DFT results

hexagonal close-packed technetium by PBEsol => bulk modulus K 330 GPa; vs observed: bulk modulus = 281 GPa